Simulation summary

hydroxylated monoclinic HfO2(-111), with 2.3 terminal OH and 2.3 bridging OH per nm², surface O atom (bonded to Hf, and to Hf of the adsorbate; accepting an H bond from O; 0.1 Å above the adsorbate-free surface's top heavy atom) beside the adsorbed product of the step O-Hf(OtBu)3* + H2O → O-Hf(OH)(OtBu)2* + tBuOH (earlier: Hf(OtBu)4 binds at O-H and loses OtBu as tBuOH), coverage 0.76 per nm²; r2SCAN+rVV10 (remark: the product may have lower forms); bond length O-Hf 2.04 Å; bond length O-Hf (to the adsorbate) 1.91 Å; hydrogen-bond length from H to its acceptor (accepted from O) 2.06 Å